Computed values

1. CdIn2GeAs4 (I-42m): r2SCAN+rVV10, Reuss's bound at 300 K r2SCAN Reuss-averaged bulk modulus at 300 K 60.3 GPa